Compound; Symmetry; Theory; Result; experimental value
HfPtNiZn; I-4m2; PET-OMat-S (machine-learned potential); "shear modulus (Hill average) 38.38 GPa; Young's modulus (Hill average) 107.0 GPa; elastic constant C11 174.5 GPa; elastic constant C12 159.9 GPa; elastic constant C13 157.1 GPa; elastic constant C33 235.9 GPa"; -
Se; Pm-3m; PET-MAD-S 1.6 (machine-learned potential); "shear modulus (Hill average) 17.72 GPa; Young's modulus (Hill average) 49.19 GPa; elastic constant C11 123.0 GPa; elastic constant C12 48.38 GPa; elastic constant C44 10.20 GPa; Poisson's ratio (Hill average) 0.388"; Se (amorphous): shear modulus 3.76 GPa (ultrasonic sound velocity), Young's modulus 10 GPa, Poisson's ratio 0.329 (glass)
KAgHfS3; Cmcm; PET-OMat-S (machine-learned potential); "shear modulus (Hill average) 14.73 GPa; Young's modulus (Hill average) 38.36 GPa; highest zone-centre vibration of the computed cell 312.2 cm⁻¹; Poisson's ratio (Hill average) 0.302; longitudinal speed of sound in a polycrystal 3.223 km/s; transverse speed of sound in a polycrystal 1.716 km/s"; -
Co2NiPt7Pd2; I4mm; PET-OMat-S (machine-learned potential); "shear modulus (Hill average) 72.30 GPa; Young's modulus (Hill average) 193.3 GPa; highest zone-centre vibration of the computed cell 231.6 cm⁻¹; Poisson's ratio (Hill average) 0.337; longitudinal speed of sound in a polycrystal 4.184 km/s; transverse speed of sound in a polycrystal 2.075 km/s"; -
Nb2RuSi2; P4/mbm; PBEsol; "shear modulus (Hill average) 125.4 GPa; Young's modulus (Hill average) 315.9 GPa; elastic constant C11 395.4 GPa; elastic constant C12 160.2 GPa; elastic constant C13 141.5 GPa; elastic constant C33 312.0 GPa"; -
MgBeSn2P4; I-4; SevenNet-0 (machine-learned potential); "shear modulus (Hill average) 23.11 GPa; Young's modulus (Hill average) 61.71 GPa; elastic constant C11 82.08 GPa; elastic constant C12 51.48 GPa; elastic constant C13 51.25 GPa; elastic constant C33 88.73 GPa"; -
ScCl2Br; C2/m; rev-vdW-DF2; "shear modulus (Hill average) 8.90 GPa; Young's modulus (Hill average) 22.79 GPa; Poisson's ratio (Hill average) 0.280"; -
BeZnTeSe; Pmc2_1; PET-MAD-S 1.6+D3(BJ) (machine-learned potential); "shear modulus (Hill average) 35.12 GPa; Young's modulus (Hill average) 88.07 GPa; highest zone-centre vibration of the computed cell 481.7 cm⁻¹; energy of mixing from BeZnTe2 and BeZnSe2 in the Pmc21 structure 40.23 meV/atom; Poisson's ratio (Hill average) 0.254; longitudinal speed of sound in a polycrystal 4.500 km/s"; -
ZnGePAs; I2_12_12_1; PBEsol; "shear modulus (Hill average) 45.02 GPa; Young's modulus (Hill average) 112.8 GPa; Poisson's ratio (Hill average) 0.253; longitudinal speed of sound in a polycrystal 5.323 km/s; transverse speed of sound in a polycrystal 3.060 km/s; elastic Debye temperature 366.4 K"; -
PdRhSe3; R-3; PET-OMAD-S (machine-learned potential); "shear modulus (Hill average) 32.01 GPa; Young's modulus (Hill average) 87.83 GPa; elastic constant C11 172.3 GPa; elastic constant C12 102.5 GPa; elastic constant C13 99.85 GPa; elastic constant C33 115.2 GPa"; -
Hf2In4Ga; P4/mbm; PET-OMAD-S (machine-learned potential); "shear modulus (Hill average) 48.49 GPa; Young's modulus (Hill average) 121.3 GPa; elastic constant C11 132.7 GPa; elastic constant C12 46.08 GPa; elastic constant C13 53.42 GPa; elastic constant C33 162.1 GPa"; -
BaCaAs2; P-6m2; PBEsol; "shear modulus (Hill average) 24.56 GPa; Young's modulus (Hill average) 61.95 GPa; elastic constant C11 74.44 GPa; elastic constant C12 33.95 GPa; elastic constant C13 24.70 GPa; elastic constant C33 74.40 GPa"; -
SrCaF2; R-3m; HISS; "shear modulus (Hill average) 22.66 GPa; Young's modulus (Hill average) 58.20 GPa; elastic constant C11 76.45 GPa; elastic constant C12 31.64 GPa; elastic constant C13 27.75 GPa; elastic constant C33 77.61 GPa"; -
HfTi5Nb2N8; I4/mmm; PET-OMat-S (machine-learned potential); "shear modulus (Hill average) 144.3 GPa; Young's modulus (Hill average) 367.8 GPa; elastic constant C11 454.4 GPa; elastic constant C12 220.0 GPa; elastic constant C13 138.2 GPa; elastic constant C33 542.1 GPa"; -
MgCdZnS3; P63mc; PET-OMAD-S (machine-learned potential); "shear modulus (Hill average) 20.40 GPa; Young's modulus (Hill average) 55.16 GPa; elastic constant C11 90.65 GPa; elastic constant C12 50.88 GPa; elastic constant C13 42.39 GPa; elastic constant C33 107.5 GPa"; -
ScMo2Al4; I4/mmm; PET-OMAD-S (machine-learned potential); "shear modulus (Hill average) 83.38 GPa; Young's modulus (Hill average) 206.3 GPa; elastic constant C11 228.6 GPa; elastic constant C12 93.64 GPa; elastic constant C13 62.83 GPa; elastic constant C33 282.8 GPa"; -
AuAlSeS; Cm; PBEsol; "shear modulus (Hill average) 24.98 GPa; Young's modulus (Hill average) 67.56 GPa; highest zone-centre vibration of the computed cell 445.3 cm⁻¹; energy of mixing from AuAlS2 and AuAlSe2 in the R-3m structure 5.901 meV/atom; Poisson's ratio (Hill average) 0.352; longitudinal speed of sound in a polycrystal 4.039 km/s"; -
Al2TeSe4; I4/m; PET-OMAD-S (machine-learned potential); "shear modulus (Hill average) 22.13 GPa; Young's modulus (Hill average) 50.70 GPa; elastic constant C11 46.80 GPa; elastic constant C12 -0.58 GPa; elastic constant C13 13.62 GPa; elastic constant C33 83.95 GPa"; -
Cs2ZnSnTeSe3; Cm; HSE06; "shear modulus (Hill average) 9.40 GPa; Young's modulus (Hill average) 23.91 GPa; energy of mixing from Cs2ZnSnTe4 and Cs2ZnSnSe4 in the I-42m structure 7.938 meV/atom; Poisson's ratio (Hill average) 0.272; longitudinal speed of sound in a polycrystal 2.493 km/s; transverse speed of sound in a polycrystal 1.394 km/s"; -
PtNi2B; Cmcm; PET-OMat-S (machine-learned potential); "shear modulus (Hill average) 57.29 GPa; Young's modulus (Hill average) 158.2 GPa; Poisson's ratio (Hill average) 0.381; longitudinal speed of sound in a polycrystal 4.866 km/s; transverse speed of sound in a polycrystal 2.136 km/s; elastic Debye temperature 326.0 K"; -
YClBr2; C2/m; PET-OMat-S+D3(BJ) (machine-learned potential); "shear modulus (Hill average) 5.45 GPa; Young's modulus (Hill average) 13.97 GPa; Poisson's ratio (Hill average) 0.282"; -
Fe3CoPtNi5; Pm; EAM (force field); "shear modulus (Hill average) 59.27 GPa; Young's modulus (Hill average) 158.9 GPa; highest zone-centre vibration of the computed cell 306.5 cm⁻¹; energy of mixing from Fe3Pt2Ni5 and Fe3Co2Ni5 in the P2/m structure -4.053 meV/atom; Poisson's ratio (Hill average) 0.340; longitudinal speed of sound in a polycrystal 4.823 km/s"; -
CsSrCl3; P4/mbm; PBEsol; "shear modulus (Hill average) 9.64 GPa; Young's modulus (Hill average) 25.36 GPa; elastic constant C11 29.21 GPa; elastic constant C12 18.54 GPa; elastic constant C13 14.53 GPa; elastic constant C33 58.26 GPa"; -
Ba2Au5SbAs2; P-4m2; PET-OMat-S (machine-learned potential); "shear modulus (Hill average) 11.14 GPa; Young's modulus (Hill average) 31.43 GPa; elastic constant C11 86.67 GPa; elastic constant C12 40.43 GPa; elastic constant C13 49.28 GPa; elastic constant C33 75.20 GPa"; -